MgBaAsF (P4/nmm, #129), O replacing As, at the defect's most favorable μ limit; r2SCAN with HSE06 band edges; E_f(q = +1, EF = E_VBM): -0.09 eV; E_f(q = 0, EF = E_VBM): 1.93 eV; E_f(q = -1, EF = E_VBM): 4.31 eV
SrGeO3 (P-1), interstitial O, in the growth that favours it most; r2SCAN with HSE06 band edges; E_f(q = +1, EF = E_VBM): 0.97 eV; E_f(q = 0, EF = E_VBM): 2.14 eV; E_f(q = -1, EF = E_VBM): 5.14 eV; E_f(q = -2, EF = E_VBM): 7.42 eV
GaIn₂Cu₃Se₆ (C2, #5), Ga vacancy, at the defect's most favorable μ limit; r2SCAN with HSE06 band edges; E_f(q = -1, EF = E_VBM): 2.55 eV; E_f(q = -2, EF = E_VBM): 2.89 eV; E_f(q = -3, EF = E_VBM): 3.49 eV
ZrS2 (P63mc), Cl on S's site, site 2a at 0 0 0.12, in the growth that favours it most; r2SCAN+rVV10 with HSE06 band edges; E_f(q = +1, EF = E_VBM): -1.23 eV; E_f(q = 0, EF = E_VBM): 0.50 eV
Y₂BaTe₄ (Pnma, #62), I replacing Te, Wyckoff position 4c at (0.37, 0.25, 0.53), growth conditions giving the defect its lowest formation energy; r2SCAN+rVV10 with HSE06 band edges; E_f(q = +1, EF = E_VBM): -0.94 eV; E_f(q = 0, EF = E_VBM): 0.44 eV
zirconium(IV) silicate (I4₁/amd, #141), P replacing Si, at the defect's most favorable μ limit; r2SCAN with HSE06 band edges; E_f(q = +1, EF = E_VBM): -4.02 eV; E_f(q = 0, EF = E_VBM): 1.44 eV; E_f(q = -1, EF = E_VBM): 7.23 eV
copper silver sulfide (Cmcm, #63), Ag vacancy, at the defect's most favorable μ limit; r2SCAN with HSE06 band edges; E_f(q = 0, EF = E_VBM): 0.40 eV; E_f(q = -1, EF = E_VBM): 0.45 eV
K6Si2O7 (P21/c), B on Si's site, in the growth that favours it most; r2SCAN with HSE06 band edges; E_f(q = +1, EF = E_VBM): 0.71 eV; E_f(q = 0, EF = E_VBM): 0.84 eV; E_f(q = -1, EF = E_VBM): 3.38 eV
Al₂Sr₅Sb₆ (Pnma, #62), O replacing Sb, 8d site (0.17, 0.56, 0.17), growth conditions most favorable to the defect; r2SCAN+rVV10 with HSE06 band edges (remark: further charges may be stable); E_f(q = +1, EF = E_VBM): 1.74 eV; E_f(q = -1, EF = E_VBM): 3.34 eV; E_f(q = -2, EF = E_VBM): 4.79 eV; E_f(q = -3, EF = E_VBM): 6.01 eV
SrCuScSe2S (Cmcm), Zr on Sc's site, in the growth that favours it most; r2SCAN with HSE06 band edges (remark: further charges may be stable); E_f(q = +1, EF = E_VBM): -0.80 eV; E_f(q = -1, EF = E_VBM): 2.66 eV
defect chalcopyrite zinc gallium telluride (I4̄, #82), Mg replacing Ga, Wyckoff position 2c at (0, 0.5, 0.25), growth conditions giving the defect its lowest formation energy; r2SCAN+rVV10 with HSE06 band edges; E_f(q = 0, EF = E_VBM): 1.08 eV; E_f(q = -1, EF = E_VBM): 1.13 eV
orthorhombic Sb2Se3 (Pnma), Al on Sb's site, site 4c at 0.36 0.25 0.96, in the growth that favours it most; r2SCAN+rVV10 with HSE06 band edges (remark: further charges may be stable); E_f(q = 0, EF = E_VBM): 0.56 eV
SbAs₃Se₆ (P2₁/m, #11), Se on the Sb site, at the defect's most favorable μ limit; r2SCAN+rVV10 with HSE06 band edges; E_f(q = +1, EF = E_VBM): 0.49 eV; E_f(q = -1, EF = E_VBM): 0.88 eV
spinel MgY₂S₄, Li replacing Mg, at the defect's most favorable μ limit; r2SCAN with HSE06 band edges (remark: further charges may be stable); E_f(q = +3, EF = E_VBM): 0.49 eV; E_f(q = +2, EF = E_VBM): 1.19 eV; E_f(q = +1, EF = E_VBM): 1.81 eV; E_f(q = -1, EF = E_VBM): 1.75 eV
bismuthyl iodate (Pca2₁, #29), Bi vacancy, reservoirs: phases into which the host would decompose; r2SCAN+rVV10 with HSE06 band edges; E_f(q = +2, EF = E_VBM): 1.92 eV; E_f(q = +1, EF = E_VBM): 2.48 eV; E_f(q = 0, EF = E_VBM): 4.05 eV; E_f(q = -1, EF = E_VBM): 5.55 eV; E_f(q = -3, EF = E_VBM): 7.32 eV
CdRb₂CsH₅ (I4/mcm, #140), Cd interstitial, reservoirs: phases into which the host would decompose; r2SCAN with HSE06 band edges (remark: further charges may be stable); E_f(q = +2, EF = E_VBM): -1.40 eV; E_f(q = +1, EF = E_VBM): 1.00 eV; E_f(q = 0, EF = E_VBM): 2.28 eV; E_f(q = -1, EF = E_VBM): 5.50 eV; E_f(q = -2, EF = E_VBM): 8.69 eV